{"formula": "hydroxylated anatase TiO2(001), with 4.7 terminal OH per nm²", "case": "C atom (bonded to 3 H and Al; one of 2 alike) of intact adsorbed AlMe2Cl, coverage 0.78 per nm²", "xc": "r2SCAN ΔSCF on r2SCAN+rVV10 geometries", "remark": "not checked against measurements; the real surface's full reconstruction is left out; at best metastable, as a reacted form is lower", "C 1s BE shift from the vapor-phase Me2AlCl value for C with bonds to 3 H and Al [eV]": -1.56, "initial-state C 1s core-level binding-energy shift (reference: C bonded to 3 H and Al in gaseous AlMe2Cl) [eV]": -0.52, "final-state (screening) contribution to the C 1s core-level shift relative to C bonded to 3 H and Al in gaseous AlMe2Cl [eV]": -1.04}
{"formula": "orthorhombic Ru₂Si", "sg": "Pnma", "case": "free-standing 0.87 nm diameter [100] nanowire, Ru₁₆Si₈ per period, 24 atoms in total", "xc": "PBEsol on rescaled r2SCAN geometries", "remark": "this method missed its lab check on elements' work functions; partly reconstructed from the ideal cut", "WF [eV]": 4.67}
{"formula": "a single Pb adatom on Nb(110)", "xc": "r2SCAN+rVV10", "nearest-neighbor Nb distance at the lowest-energy site [Å]": 2.92, "height h at the preferred adsorption site, above the top atom of the clean surface [Å]": 2.38, "net atomic charge from Bader analysis at the most stable site [e]": -0.23, "absolute Hirshfeld spin moment of the adatom at its most stable site [μB]": 0.00}
{"formula": "one Pd atom replacing an Si atom in the topmost plane of the C54-TiSi₂(131) surface terminated by both Si and Ti", "case": "lattice parameters a < b < c", "xc": "rev-vdW-DF2", "z(Pd) − z(top atoms of clean surface) [Å]": 0.31, "Δr(Pd) relative to the lattice site [Å]": 0.31, "Pd–Si NN distance [Å]": 2.57, "Pd–Ti NN distance [Å]": 2.65, "q_Bader(Pd) [e]": -0.78, "maximum host-atom displacement [Å]": 0.14}
{"formula": "the reaction CH3NC(CH3)NCH* → CH3NC(CH3)N* + CH* on Al-terminated NiAl(100)", "xc": "harmonic transition-state theory on optB88-vdW//rev-vdW-DF2", "remark": "the same calculation in rev-vdW-DF2 missed its lab check on barriers", "log10 of the forward rate constant in s⁻¹ at 200 °C": 7.0, "log10 of the forward rate constant in s⁻¹ at 300 °C": 8.0, "log10 of the forward rate constant in s⁻¹ at 400 °C": 8.7, "log10 of the reverse rate coefficient in s⁻¹ per surface site at 300 °C, for unit coverages of the reacting species": -4.4}
{"formula": "initially clean TiN(100) with 16.8 O atoms added per nm²", "case": "recoil ejection of O from the surface, O sitting 3.24 Å below the top atom, 2-fold coordinated to substrate Ti, one run after a 10.56 eV kick straight out along the normal, lateral cell area 0.71 nm², 0 K", "xc": "r2SCAN molecular dynamics", "outward normal displacement of O at t = 59.4 fs [Å]": 3.50, "outward normal displacement of O at t = 74.39 fs [Å]": 4.02, "outward normal displacement of O at t = 89.49 fs [Å]": 4.54}
{"formula": "molybdenum (100) (clean starting surface, added sulfur coverage 10.1 nm⁻²)", "case": "recoil ejection of S from the surface, S recoil perpendicular to and away from the surface, outermost site, 4 S–Mo surface bonds, cell area 0.79 nm², 0 K", "xc": "r2SCAN molecular dynamics", "remark": "this method missed its lab check on differences between elements' cohesive energies; from the kinematics of one elastic head-on hit from behind, so not a sputtering threshold", "E_min for He ions to deliver the threshold recoil [eV]": 14.0, "E_min for Ne ions to deliver the threshold recoil [eV]": 5.83, "E_min for Ar ions to deliver the threshold recoil [eV]": 5.59, "E_min for Kr ions to deliver the threshold recoil [eV]": 6.90, "E_min for Xe ions to deliver the threshold recoil [eV]": 8.76, "minimum electron kinetic energy needed to reach the recoil threshold [keV]": 75.2}
{"formula": "GaN (101̄0) face with all top gallium sites singly occupied by OH and all top nitrogen sites singly occupied by hydrogen", "case": "Si atom (in C3H9Si; bonded to 3 C, and to O of the surface) of reacted SiMe3Cl (split into C3H10OSi (with OH from the slab, with no bond to the surface) and Cl (on Ga)), adsorbed at a surface density of 1.01 × 10¹⁴ per cm²", "xc": "r2SCAN ΔSCF on r2SCAN+rVV10 geometries", "remark": "its lab check passed, but had no case like this; other products may be lower", "Si 2p3/2 core-level binding energy (CLBE, from the surface's pre-adsorption vacuum level, aligned to one measured peak) [eV]": 105.30}
{"formula": "amorphous In-Ga-Zn oxide (In:Ga:Zn = 1:4:1)", "case": "O atom (of a hydroxyl; neighbours Ga at 1.91 Å (which has 5 O), Ga at 1.95 Å (5 O); H at 0.980 Å; 0.98 Å from the defect) at interstitial H (charge -1; as a hydroxyl; nearest metals Ga at 2.4 Å, Ga at 2.6 Å, Zn at 2.7 Å, Ga at 2.8 Å and In at 3.0 Å)", "xc": "r2SCAN ΔSCF", "remark": "a learned potential made the glass; it may ionize in a larger cell; metals trap two of the electrons, and in HSE06 such forms are almost never as stable as charge +1; without the cell's charged background, about 0.2 eV higher per unit of positive charge", "O 1s chemical shift in binding energy, referenced to the average of all O sites in the defect-free film [eV]": 1.69}
{"formula": "amorphous HfO₂ on an amorphous In₂O₃ substrate", "case": "Hf atom (bonded to 6 O at 2.01 to 2.60 Å; 2.4 Å from the defect's centre; 0.6 Å into the amorphous HfO2 from the interface) at an O vacancy (charge +2; at the interface) in a stack", "xc": "PBEsol ΔSCF on HSE06 geometries", "remark": "atoms' shifts narrowly missed their lab check; one small model of the interface; includes a wider rearrangement of the stack; the frozen core made Hf's shifts 21% too large in test molecules", "Hf 4f binding energy shift relative to the average inside the defect-free amorphous HfO₂ [eV]": 0.30, "initial-state term of the Hf 4f XPS chemical shift, measured from the mean peak position within the amorphous HfO₂ layer of the model without the defect [eV]": 0.38, "screening contribution to the Hf 4f binding-energy shift with respect to the average inside the a-HfO₂ without the defect [eV]": -0.08}
{"formula": "Si(111) with every atop Si site capped by one H atom", "case": "ordered monolayer of the alkene C8H7F9 (Si-H* + R-CH=CH2 → Si-CH2CH2R*, R = 1H,1H,2H,2H-perfluorohexyl), coverage 2.61 molecules nm⁻², 1 per surface cell", "xc": "rev-vdW-DF2", "number of gauche defects in the tails [per cell]": 0, "average number of bonds to the surface [per molecule]": 1, "bond length between the molecule's anchoring C atom and the substrate Si [Å]": 1.92}
{"formula": "(101)-oriented alpha-cristobalite SiO₂ with a silanol number of 4.9 OH/nm2 (all single silanols)", "case": "reaction O-In(NMe2)2* + H2O → O-In(NMe2)(OH)* + HNMe2 (co-reactant's ligand exchange; following O-H* + In(NMe2)3 → O-In(NMe2)2* + HNMe2; the grafted In is bonded to one O and one OH of the surface), slab area 1.63 nm² per cell", "xc": "HSE06-D3(BJ)//r2SCAN+rVV10", "remark": "r2SCAN+rVV10 missed its lab check on barriers; a barrierless path may exist; a lower path may exist; the starting surface has a lower form", "E_act (adsorbed reactants → TS) [eV]": 0.23, "E(TS) − E(separated reactants) [eV]": -0.51, "reverse barrier height measured from the adsorbed product state [eV]": 0.43, "maximum rise in energy from any state to a later one on the full reaction and desorption profile [eV]": 0.78}
{"formula": "amorphous indium-zinc oxide (1:1 In:Zn)", "case": "Zn atom (neighbours O at 1.86, 1.94 and 1.95 Å; nearest metal In at 2.90 Å; 2.14 Å from the defect) at an O vacancy with one H 2.7 Å away (charge 0; as H on metal; the missing O was bonded to 2 In and 1 Zn; the metals nearest to the vacant site are In at 1.7 Å, Zn at 2.1 Å, In at 2.2 Å, In at 3.1 Å and Zn at 3.7 Å)", "xc": "HSE06 on r2SCAN geometries", "remark": "not checked against measurements; a learned potential made the glass; the isotropic part lacks core polarization; this form is never the stable one in HSE06", "isotropic part of the ⁶⁷Zn hyperfine interaction [MHz]": 22.3, "⁶⁷Zn HFC tensor principal value of least magnitude [MHz]": 16.6, "intermediate-magnitude principal value of the ⁶⁷Zn hyperfine tensor [MHz]": 20.6, "principal value of A(⁶⁷Zn) with the largest magnitude [MHz]": 29.6}
{"formula": "Ru(0001) (clean)", "case": "band of the skeletal bend at Co bonded to six C and three Ru (mixed with the skeletal bend at Ru bonded to C, O and 9 Ru; one mode per cell) at the reacting site after the step CoCp(CO)2 → Co(C5H5)(CO)* + CO*, supercell cross-section 1.0 nm²", "xc": "rev-vdW-DF2", "remark": "not checked against measurements; the product may have lower forms", "IIR per cell (E ⊥ surface) [km/mol]": 5.5}
{"formula": "wurtzite AlN with O on 6.25% of the anion sites and compensating vacancies on 2.08% of the cation sites", "case": "(0001) film at -3% biaxial strain, Al47N45O3 cell, uniform polarization reversal through the layered hexagonal structure", "xc": "r2SCAN+rVV10", "remark": "not checked against measurements", "polarization reversal barrier [meV per formula unit]": 656.0, "ΔE(reversed − initial), same dopant site occupancy [meV per formula unit]": 0.0}
{"formula": "the gas-phase protolysis WO(NH2)2F2 + NH3 → WO(NH2)3F + HF", "xc": "transition-state theory with Eckart tunneling on PBE0-D3(BJ)//ωB97X-D3(BJ)", "remark": "the same calculation in ωB97M-V missed its lab check on rates", "log₁₀[k∞(100 °C)/(cm³ molec⁻¹ s⁻¹)]": -18.2, "log₁₀[k∞(200 °C)/(cm³ molec⁻¹ s⁻¹)]": -17.2, "log₁₀[k∞(300 °C)/(cm³ molec⁻¹ s⁻¹)]": -16.5, "log₁₀[k∞(400 °C)/(cm³ molec⁻¹ s⁻¹)]": -16.0}
{"formula": "gas-phase protolysis Pt(CH3)2(cod) + (CH3)3CNH2 → Pt((CH3)3CNH)(CH3)(cod) + CH4", "case": "cod: 1,5-cyclooctadiene", "xc": "PW6B95-D3(BJ)//ωB97X-D3(BJ)", "remark": "the same calculation in ωB97M-V missed its lab check on activation energies", "enthalpy barrier at 298 K with respect to the free reactants on the singlet potential energy surface [kJ/mol]": 161.2}
{"formula": "a Si dangling bond (backed by two Si and one Ge) with added F near the interface of nitrided SiO2 on Si0.75Ge0.25(110) strained to Si", "case": "0.7 Å into the Si0.75Ge0.25 from interface 1", "xc": "HISS", "remark": "one site in one model; the site was built around H, so may be tight; a lower structure may be missing; not checked against measurements", "energy required to remove the F atom to a free neutral atom at fixed defect charge 0 [eV]": 5.70, "fluorine binding energy referenced to the free atom (Fermi energy at the Si₀.₇₅Ge₀.₂₅ valence-band maximum, positive if favourable) [eV]": 5.70, "E_bind(F) (isolated-atom reference, exothermic positive, EF at midgap of Si₀.₇₅Ge₀.₂₅) [eV]": 5.70, "binding energy with respect to free atomic fluorine for a Fermi level at the Si₀.₇₅Ge₀.₂₅ conduction-band edge (positive means favourable) [eV]": 5.55}
{"formula": "amorphous gallium-zinc oxide (1:5 Ga:Zn)", "case": "O atom (bonded to 4 Zn; to 5 Zn without the defect; 2.60 Å from the defect) at an O vacancy holding one H (charge +1; as H on metal; the missing O was bonded to 1 Ga and 2 Zn; nearest metals Zn at 1.7 Å, Zn at 1.9 Å, Ga at 2.4 Å, Zn at 2.8 Å and Zn at 2.8 Å)", "xc": "r²SCAN", "remark": "such values missed their lab check; a learned potential made the glass", "¹⁷O quadrupolar coupling constant C_Q [MHz]": -2.15, "EFG asymmetry parameter η": 0.35}
{"formula": "the reaction SiClI2* → SiClI* + I* on Sc/Si-terminated ScSi(010) (axes c < a < b)", "xc": "r2SCAN+rVV10//rev-vdW-DF2", "remark": "the same calculation in rev-vdW-DF2 missed its lab check; further bonds break past the saddle", "activation energy from the adsorbed reactant [eV]": 0.05}
{"formula": "gaseous NH2", "case": "name: amino radical", "xc": "G0W0@ωB97X-D3(BJ)//ωB97X-D3(BJ)", "remark": "not checked against measurements", "binding energy of occupied level 7 counted down from the HOMO, degenerate levels counted once [eV]": 28.1}
{"formula": "cubic OsAl", "sg": "Pm3̄m", "case": "Be_Os center, rich limits from the elemental reference phases or the onset of spontaneous vacancy formation, neglecting secondary compound phases", "xc": "r²SCAN", "remark": "not checked against measurements", "solution energy of Be under Os-rich conditions, relative to bulk Be [eV]": 0.70, "solution energy of Be under Al-rich conditions, relative to bulk Be [eV]": -0.18}
{"formula": "2×1-reconstructed clean Ge(001)", "case": "reaction SiH4(g) → SiH3* + H* (dissociative adsorption; SiH3 goes to the Ge atom and H to the B atom) at the two atoms of one dimer (bare Ge and bare B), periodic surface cell, 2.56 nm²", "xc": "rev-vdW-DF2//r2SCAN+rVV10", "remark": "not checked against measurements", "E(product) − E(separated reactants) [eV]": -1.49}
{"formula": "AlN (aluminium nitride)", "case": "Au_Al center, total magnetic moment 3 μB for q = +1 and 2 μB for q = 0", "xc": "HSE", "(+1/0) level relative to the valence band maximum [eV]": 1.17, "(+1/0) level's depth below the conduction band minimum [eV]": 4.42}
{"formula": "ferroelectric Pca2_1 HfO₂(001) film sandwiched between Zr(0001) electrodes under short-circuit conditions", "case": "hcp zirconium constrained to the film's in-plane cell, film 8 cationic layers thick, one domain, sharp interfaces, polarization defined against the cubic fluorite parent", "xc": "LDA on r2SCAN+rVV10 geometries", "remark": "the same calculation in r2SCAN+rVV10 missed its lab check; the electrode is strained by up to 7.1%; an electrode reconstructed; includes any change in the interface's bonding", "n-type SBH difference between polarization states (away from minus toward the electrode) [eV]": -0.25}
{"formula": "bare θ-TaN(0001), ending in Ta", "case": "ordered monolayer of the carboxylic acid C13H26O2 (R-COOH → RCOO* + ½ H2, R = dodecyl), 3.84 molecules per nm², 2 per cell", "xc": "rev-vdW-DF2", "remark": "this kind of calculation missed its lab check; such changes were mostly too negative; a carboxylate has bent over, and binds through its carbon too", "work function shift relative to the uncoated surface [eV]": -2.35}
{"formula": "GaP (gallium monophosphide)", "case": "N_P-V_P complex, charge state +1", "xc": "r²SCAN", "Bader charge of one Ga atom 1.5 Å from the defect center [e]": 0.94, "mean Bader charge on 2 Ga atoms at 2.8 Å from the defect centre [e]": 0.96, "Bader charge of one Ga atom 2.9 Å from the defect center [e]": 0.51, "Bader charge of one P atom 3.1 Å from the defect center [e]": -0.79, "mean Bader charge on 2 P atoms at 3.2 Å from the defect centre [e]": -0.79, "Bader charge of one Ga atom 3.3 Å from the defect center [e]": 0.69}
{"formula": "near-interface N_O in an a-Al₂O₃/a-InGaZnO₄ stack", "case": "d = 0.4 Å from interface 2 into a-Al₂O₃, first shell 2 Al / 2 In", "xc": "HISS", "remark": "one site in one model; includes a wider rearrangement of the stack; not converged with the cell's size; an unsure charge correction; the same calculation in HSE06 missed its lab check", "effective correlation energy U for defect charge q = +4 [eV]": 1.22, "effective correlation energy U for defect charge q = +3 [eV]": -0.84}
{"formula": "gas-phase ligand-exchange reaction MoCl₅ + In(CH₃)₃ → Mo(CH₃)Cl₄ + In(CH₃)₂Cl", "xc": "ωB97M-V//ωB97X-D3(BJ)", "remark": "not checked against measurements", "H(products) − H(reactants) at 298 K [kJ/mol]": -88.9, "reaction Gibbs energy ΔrG at 100 °C and 1 bar [kJ/mol]": -87.6, "reaction Gibbs energy ΔrG at 200 °C and 1 bar [kJ/mol]": -87.4, "reaction Gibbs energy ΔrG at 300 °C and 1 bar [kJ/mol]": -87.3, "reaction Gibbs energy ΔrG at 400 °C and 1 bar [kJ/mol]": -87.2}
{"formula": "a shorted capacitor of polar (Pca21) ZrO2 (001) between W(110) electrodes", "case": "8 cation planes thick, bcc W strained to fit the film, abrupt single-domain model, polarization counted from cubic fluorite, with 1/2 O added for each outermost cation at its top interface, polarized toward the top interface, at the interface that the polarization points toward", "xc": "r2SCAN+rVV10", "remark": "not checked against measurements; the film reconstructed here", "distance between the film's outermost cation plane and the first electrode plane [Å]": 2.70, "rumpling of the electrode's first atomic plane [Å]": 0.29, "Bader charge per unit area of the electrode half nearer the interface [e/nm²]": 4.00, "average net charge on the film's outermost oxygen atoms from Bader analysis [e]": -1.26, "maximum height of the film's O atoms above its outermost cation plane [Å]": 1.38}
{"formula": "amorphous indium-zinc oxide (2:1 In:Zn)", "case": "O atom (bonded to 3 In and 1 Zn; 2.61 Å from the defect) at interstitial H (charge -1; as H on metal; nearest metals Zn at 1.7 Å, In at 2.1 Å, In at 2.2 Å, In at 3.0 Å and In at 3.0 Å)", "xc": "r²SCAN", "remark": "not checked against measurements; a learned potential made the glass; usually not the lowest form at this charge; without the cell's charged background, about 0.2 eV higher per unit of positive charge; with the core hole its sign may differ", "initial-state O 1s core-level shift (CLS) from the mean O binding energy in the defect-free film [eV]": -0.03, "O 1s binding energy shift in the initial-state approximation, relative to the same atom without the defect [eV]": 0.01}
{"formula": "Si-Br cleavage reaction between the OH⁻ anion and halogen-etched silicon in aqueous media (cluster model: Si(SiH₃)₃-Br)", "case": "no further explicit waters, etchant at 1 mol/L, direct path with no adduct", "xc": "PBE0-D3(BJ)/SMD//B3LYP-D4", "remark": "this method missed its lab check; rough, as its top isn't a saddle; with so few waters the barrier may be far off", "overall free-energy barrier ΔG‡ (25 °C, largest climb from the reactants or any earlier minimum) [kJ/mol]": 21.7, "log10 of the pseudo-first-order Eyring rate constant per bond in s⁻¹ at 25 °C and 1 mol/L etchant": 9.0}